Compound; Case; Method; Remark; Binding-energy shift of the Ti 2p photoemission peak from its position in the defect-free material [eV]; Ti 2p BE shift due to initial-state effects, relative to the perfect lattice [eV]; Final-state relaxation contribution to the Ti 2p BE shift from the perfect-lattice value [eV]
anatase titanium dioxide; H interstitial next to a H interstitial (H_i–H_i), charge +2, atom: Ti with 6 O at 1.90 to 2.20 Å, 2.6 Å from the defect; r2SCAN ΔSCF; such values missed their lab check, which had only other elements; 0.21; 0.20; 0.01